First-principles data

According to DFT-HSE06, In₂MnZnF₆ (#225) (+2% biaxial strain in the (110) plane, other dimensions held) has a net magnetization of 0.50 μ_B/atom.

According to MGGAC, V6WO12 (R-3) has a net magnetization of 0.63 μ_B/atom.

At the PBEsol+SOC level, BaNi₂Pb₂O₇ (#139) (remark: not the ground state) shows a net magnetization of 0.31 μ_B/atom.

At the DFT (LDA) level, FePSe (#31) shows a net magnetization of 0.22 μ_B/atom.

According to HISS, VMo₂S₅Se (#156) (on the lattice of WMo2S5Se) has a net magnetization of 0.11 μ_B/atom.

According to DFT-PBEsol, MnGa₂S₃O (#1) has a net magnetization of 0.71 μ_B/atom.

At the DFT-HSE06 level, EuZnSi (#194) shows a net magnetization of 2.34 μ_B/atom.

At the r2SCAN+D3(BJ) level, HfV₃S₃Se₅ (#6) shows a net magnetization of 0.27 μ_B/atom.

According to MS0, ScFe (Pm-3m) has a net magnetization of 0.00 μ_B/atom.

According to DFT-PBEsol, Li₂MnSnSe₄ (#82) has a net magnetization of 0.00 μ_B/atom.

According to DFT-HSE06, ordered EuSe₀.₂₅Te₀.₇₅ (#166) has a net magnetization of 3.50 μ_B/atom.

According to BLYP, FeAuF₆ (#148) (-1.6% biaxial strain in the (10-10) plane) has a net magnetization of 0.38 μ_B/atom.